DFT results

With SevenNet-0 (machine-learned potential), we obtain for LiScPb2O6 [No. 146] a formation energy of -1.70 eV per atom.

With r²SCAN, we obtain for Mn4Fe4PdPtNi2 [No. 8] (remark: doubtful: it includes the strain energy of another functional's geometry) a formation energy of 0.13 eV per atom.

With rev-vdW-DF2, we obtain for ZrV2Ru3 [No. 123] (remark: doubtful: it includes the strain energy of another functional's geometry) a formation energy of -0.32 eV per atom.

Calculations on SrInAlGe2 [P3m1] with PBEsol yield a formation energy of -0.34 eV per atom.

With PBEsol, we obtain for Sc2Nb2Fe2SiGe3 [No. 8] a formation energy of -0.64 eV per atom.

Calculations on Zr2TiN2 [No. 12] with r²SCAN+SOC (remark: doubtful: it includes the strain energy of another functional's geometry) yield a formation energy of -1.65 eV per atom.

Calculations on NbNO [C2/m] with LDA yield a formation energy of -2.20 eV per atom.

Calculations on MgNb2S4 [No. 58] with r²SCAN+rVV10 yield a formation energy of -1.53 eV per atom.